## V2Ru (I4/mmm), (101) surface
r2SCAN results
work function: 3.70 eV

## (130)-oriented orthorhombic V₃CAs surface (Cmcm, No. 63)
r2SCAN results
work function: 4.29 eV

## (121)-oriented orthorhombic La₃Pd₄Zn₄ surface (Immm, No. 71)
PBEsol results
work function: 3.60 eV

## (101)-oriented orthorhombic Y₂GeAs surface (Cmcm, No. 63)
r2SCAN+rVV10 results
work function: 3.66 eV

## (001)-oriented tetragonal Ta₂S surface (P4/nmm, No. 129)
r2SCAN+rVV10 results
work function: 3.90 eV

## (101̄4)-oriented rhombohedral TiVC₂ surface (R3̄m, No. 166)
PBEsol results
work function: 4.17 eV

## (231)-oriented tetragonal Zr₃As surface (P4₂/n, No. 86)
r2SCAN results
work function: 3.66 eV

## (110)-oriented cubic Ti₆PtSb surface (Pm3̄, No. 200)
PBEsol results
work function: 3.38 eV

## (111)-oriented tetragonal Fe₂BeSi surface (I4/mmm, No. 139)
r2SCAN results
work function: 4.41 eV

## (0001)-oriented rhombohedral Pb₃Se₄ surface (R3̄m, No. 166)
r2SCAN+rVV10 results
work function: 6.00 eV

## B33 HfPt (Cmcm), (010) surface
r2SCAN results
work function: 4.10 eV

## (310)-oriented tetragonal Ta₄NbW₄ surface (I4/mmm, No. 139)
r2SCAN results
work function: 4.01 eV

## (112̄3)-oriented rhombohedral Sr₂Rh₃Cu surface (R3̄m, No. 166)
r2SCAN results
work function: 3.05 eV

## (105)-oriented tetragonal Mn₃Si₄ surface (I4/mmm, No. 139)
r2SCAN results
work function: 4.77 eV

## (213)-oriented tetragonal FePt₂Cu surface (I4/mmm, No. 139)
r2SCAN results
work function: 4.76 eV

## (113)-oriented orthorhombic Hf₃Ni₅ surface (Cmcm, No. 63), no spin
r2SCAN results
work function: 4.05 eV

## (202̄1)-oriented trigonal ordered Li₂Mg₀.₅Hg₀.₅ surface (P3̄m1, No. 164)
r2SCAN results
work function: 2.95 eV

## (0001)-oriented trigonal Pb₂Bi₂Te₅ surface (P3̄m1, No. 164)
vdW-DF3-opt2 results
work function: 5.61 eV

## (116)-oriented tetragonal Pd₅Ag₂Sb surface (I4/mmm, No. 139)
r2SCAN results
work function: 4.68 eV

## (011)-oriented orthorhombic V₅Si₄ surface (Pnma, No. 62)
r2SCAN results
work function: 4.71 eV

## (210)-oriented cubic Y₃TlN surface (Pm3̄m, No. 221)
r2SCAN results
work function: 3.28 eV

## (123)-oriented orthorhombic MgRu₅Ga₆ surface (Immm, No. 71)
r2SCAN results
work function: 4.63 eV

## (105)-oriented orthorhombic LiSc₂O₃ surface (Immm, No. 71)
r2SCAN+rVV10 results
work function: 2.16 eV

## (112̄2)-oriented hexagonal YPd₆Si₄ surface (P6̄m2, No. 187)
r2SCAN results
work function: 4.11 eV